With HSE06@PBE, we obtain for the (100) surface plane of Mg2SnSiN4 (I-4) (film thickness 4.7 Å) an ionisation energy of 5.21 eV. With HSEsol, we obtain for the (110) surface of chalcopyrite CdGeAs2 (I-42d) (8.4 Å film) an ionisation energy of 5.42 eV. With PBE+U, we obtain for a (11-20) slab of ordered Mg0.5Zn0.5Se (≈8-Å-thick layer) an ionisation energy of 6.07 eV. Calculations on the (010) surface plane of Na3PN2O6 (Imm2) (film thickness 15.7 Å) with r2SCAN meta-GGA yield an ionisation energy of 5.56 eV. With r2SCAN+D3(BJ), we obtain for a freestanding sheet of ordered W0.5Mo0.5Se2 (C2/m) (number of layers: 1) an ionisation energy of 5.43 eV. Calculations on the (11-20) surface plane of SrSnMoO6 (P312) (film thickness 8.0 Å) with HSE06@PBE yield an ionisation energy of 8.42 eV. With r2SCAN meta-GGA, we obtain for a sheet of BiSbSeTe2 (P2/m) (1 layer) an ionisation energy of 5.29 eV. Calculations on the (11-20) surface plane of ordered Cd0.5Zn0.5S (P3m1) (film thickness 7.9 Å) with PBE+D3(BJ) yield an ionisation energy of 6.11 eV. With DFT-LDA, we obtain for the (11-20) surface plane of PtSTe (P3m1) (film thickness 3.8 Å) an ionisation energy of 4.82 eV. Calculations on the (0001) surface plane of phenacite-type Ge3N4 (film thickness 7.8 Å) with GGA-PBE yield an ionisation energy of 5.93 eV. With GGA-PBEsol, we obtain for the (100) surface plane of LaSbTe (P4/nmm) (film thickness 4.4 Å) an ionisation energy of 4.92 eV. With SCAN, we obtain for a freestanding sheet of Hf2ZrTiN4Br4 (Fmm2) (2 ML) (remark: doubtful) an ionisation energy of 6.66 eV.